First-principles data

Pt7AuO16 (space group C2/m) by HSE → formation energy -0.35 eV/atom
CdGaAlTe4 (space group I-4) by HSE06+D3 → formation energy -0.46 eV/atom
RaNi12B6 (space group R-3m) by r²SCAN → formation energy -0.28 eV/atom
RbAcMo2O8 (space group I-4m2) by r²SCAN → formation energy -2.60 eV/atom
NiGa2 (space group P4/mmm) by r²SCAN → formation energy -0.27 eV/atom
CdW2O2S5 (space group C2) by r²SCAN+D4 → formation energy -0.85 eV/atom
RbGeBr3 (space group Pc) by r²SCAN+rVV10 → formation energy -1.19 eV/atom
Ba3Re2Os4P6 (space group I4/mmm) by r²SCAN → formation energy -0.75 eV/atom